Calculated properties

We ran PBEsol on TlCdCsCl₆ (space group #149) ((0001) biaxial strain, ε = +1.5%) and found that its static permittivity is 7.4. When V₃Ti₂C₄ (space group #12) (pressure: 4 GPa) is calculated with HSE06, the density of states within about 0.2 eV of the Fermi level is 0.296 states/eV per atom. We ran HSE06 on ScCdSe₂ (space group #166) and found that its density of states within about 0.2 eV of the Fermi level is 0.565 states/eV per atom, its mean Fermi velocity is 3.794 10⁵ m/s, its shear modulus (Hill average) is 23.11 GPa, its Young's modulus (Hill average) is 59.40 GPa, its elastic constant C11 is 90.10 GPa and its elastic constant C12 is 26.67 GPa. When Ca6S5Te (space group C2/m) is calculated with r²SCAN, the volume is 24.6 Å³ per atom. We ran rSCAN on AuCa₂As (space group #225) (lattice fixed to that of Ca₂AuSb) and found that its calculated band gap is 0.39 eV. We ran vdW-DF-cx on PtCo2Pd (space group P4mm) (on the lattice of FeCo2Pd) and found that its density of states within about 0.2 eV of the Fermi level is 0.985 states/eV per atom, its mean Fermi velocity is 3.707 10⁵ m/s, its spin polarisation near the Fermi level is -36.70 % and its largest spin moment on one atom is 1.713 μB. We ran r²SCAN on paraelectric Al₂BaO₄ (+1.5% [1-100] uniaxial strain, lateral dimensions fixed) and found that its energy relative to the unstrained cell is 1.519 meV/atom and its uniaxial stress, positive in tension is 2.154 GPa. We ran rVV10 on Ba₄Cl₃FAt₄ (space group #121) and found that its volume is 35.6 Å³ per atom.